[HSE12s] Heusler HfCu2Al (Fm-3m): electronic density of states near the Fermi level (within about 0.4 eV) = 0.254 states/eV per atom
[r²SCAN] Zn3Ta (P4/mmm): electronic density of states near the Fermi level (within about 0.4 eV) = 0.232 states/eV per atom
[BLYP] Al3Pt2 (P-3m1), In-for-Al substitution (In_Al) (6-fold site), substituted fraction x = 1/27: electronic density of states near the Fermi level (within about 0.4 eV) = 0.192 states/eV per atom
[GGA-PBEsol] Zr4C2SbAs (P-6m2): electronic density of states near the Fermi level (within about 0.4 eV) = 0.451 states/eV per atom
[GGA-PBEsol] FeAg3C6N6 (P-31m), B substituting for C, 1 in 12: electronic density of states near the Fermi level (within about 0.4 eV) = 0.288 states/eV per atom, near-EF spin polarization = -30.76 %, net spin magnetisation per cell = 0.997 μB, max. atomic spin moment ms = 0.579 μB
[r2SCAN+SOC] AlIrO4 (I41md), neutral missing Ir atom (v_Ir), 48-site supercell: electronic density of states near the Fermi level (within about 0.4 eV) = 0.445 states/eV per atom
[DFT-LDA] Ag6YMg (C2/m), Pb-for-Ag substitution (Pb_Ag) (next to 8 Ag, 3 Mg and 1 Y), 16.7% Pb doping: electronic density of states near the Fermi level (within about 0.4 eV) = 0.351 states/eV per atom
[DFT-LDA] RaMn2Bi2 (I4/mmm), neutral Ra vacancy, 25-atom cell: electronic density of states near the Fermi level (within about 0.4 eV) = 0.543 states/eV per atom, net spin magnetisation per cell = 0.000 μB, max. atomic spin moment ms = 3.490 μB
[rVV10] TaMoS2Se2 (Pmc21): electronic density of states near the Fermi level (within about 0.4 eV) = 0.548 states/eV per atom
[r2SCAN+SOC] SnGaInAu3 (P21/m), neutral Sn on the Ga site (Sn_Ga), 24-site supercell: electronic density of states near the Fermi level (within about 0.4 eV) = 0.329 states/eV per atom
[r²SCAN] Ir3Ba2O9 (I23), N-for-O substitution (N_O) (site 1 of 2), substituted fraction x = 1/18: electronic density of states near the Fermi level (within about 0.4 eV) = 0.521 states/eV per atom
[r²SCAN] Pt2CuAl3 (P-4m2), Pd substituting for Pt, 1 in 8: electronic density of states near the Fermi level (within about 0.4 eV) = 0.375 states/eV per atom
[rev-vdW-DF2] AgRu4MoNb2 (P4/mmm): electronic density of states near the Fermi level (within about 0.4 eV) = 0.768 states/eV per atom
[r²SCAN] PdBi2 (Fm-3m), Mg-for-Bi substitution (Mg_Bi), substituted fraction x = 1/16: electronic density of states near the Fermi level (within about 0.4 eV) = 0.404 states/eV per atom
[r²SCAN] Pt5Mn (C2/m) (remark: not the ground state): electronic density of states near the Fermi level (within about 0.4 eV) = 0.976 states/eV per atom, near-EF spin polarization = 15.17 %, polycrystalline shear modulus in the Voigt-Reuss-Hill approximation = 73.59 GPa, polycrystalline Young's modulus (Hill) = 200.0 GPa, max. atomic spin moment ms = 4.184 μB, VRH Poisson's ratio = 0.359
[GGA-PBEsol] Ti3C2N (C2/m), Zr-for-Ti substitution (Zr_Ti) (site 2 of 2), substituted fraction x = 1/15: electronic density of states near the Fermi level (within about 0.4 eV) = 0.263 states/eV per atom